Compound & Method & Remark & Relative energy of substitutional Br, referenced to the most stable Br state there [eV] & Substitutional bromine–rhodium vacancy pair energy relative to the most stable bromine state there [eV] \\
\hline
Br diffusion in bulk Rh & r2SCAN & this method missed its lab check & 0.00 & 0.70 \\